crystal & space group & system & functional & remark & result \\
\hline
scandium trialuminide & Pm-3m, cubic & Cu substituting for Sc at the (111) coherent twin boundary, reflection twin & r²SCAN (VASP) & - & copper Bader net charge at the nearest site to the fault plane -1.1 e; distance from Cu on the site closest to the fault plane to its nearest Al neighbor 2.459 Å; distance of the Cu atom from its nominal position when occupying the site nearest the fault plane 0.58 Å; Bader charge on Cu in the bulk-like region far from the fault -0.7 e; shortest Cu–Al bond length far from the fault 2.598 Å; off-center displacement of Cu far from the fault 0.34 Å \\
AlSc & Pm-3m, cubic & Cu diffusion via vacancies, on the Sc sublattice, in a pair with one Sc vacancy & r²SCAN & - & copper Bader net charge in the minimum-energy state -1.23 e; magnetic moment of the copper atom in the minimum-energy configuration 0 μB; relaxation volume in the lowest-energy state -20.3 Å^3; closest Cu-Al contact in the lowest-energy structure 2.62 Å; closest Cu-Sc contact in the lowest-energy structure 3.34 Å \\
ruthenium monosilicide & Pm-3m, cubic & Cu diffusion via vacancies, on the Si sublattice, in a pair with one Si vacancy & r²SCAN & - & Bader atomic charge of copper in the transition-state configuration 0.10 e; local magnetic moment on Cu in the transition state 0 μB; relaxation volume ΔV_rel at the transition state 0.3 Å^3; shortest Cu–Ru separation in the transition-state geometry 2.31 Å \\
uncovered (100) face of copper & - & surface Cu atom (bonded to 8 Cu, and to Cl and Mo of the adsorbate; level with the adsorbate-free surface's top heavy atom) beside intact adsorbed MoO2Cl2, adsorbed at an areal density of 0.99/nm² & r²SCAN on r²SCAN+rVV10 geometries & at best metastable, as a reacted form is lower & ground-state QTAIM charge of Cu 0.01 e; atoms-in-molecules (AIM) charge on Cu with the core vacancy present and its charge counted 0.51 e \\
NiSi2 & Fm-3m & Cu migration by the interstitial mechanism & r²SCAN & - & Bader atomic charge of copper in the transition-state configuration -0.17 e; local magnetic moment on Cu in the transition state 0 μB; relaxation volume ΔV_rel at the transition state 14.7 Å^3; shortest Cu–Si separation in the transition-state geometry 2.23 Å; shortest Cu–Ni separation in the transition-state geometry 2.38 Å \\
Ru & P63/mmc & cleavage through a sheet of Cu on Ru sites in the (0001) plane, 7.9 Cu per nm² or 1 per 2 primitive cells of the plane, neutral cell, cut between atomic planes 2.13 Å apart, with Cu in the crystal before cleaving & r²SCAN & r2SCAN probably overstates the clean faces' magnetism & QTAIM atomic charge q(Cu) 0.07 e; shortest Cu-Ru interatomic distance 2.626 Å; out-of-plane expansion at the sheet -0.10 Å \\
zirconium disilicide & Cmcm, orthorhombic & Cu-on-Zr substitution & r²SCAN & - & QTAIM atomic charge q(Cu) -0.12 e; Cu magnetic moment 0 μB; V_rel -1.8 Å^3; shortest Cu-Si interatomic distance 2.24 Å \\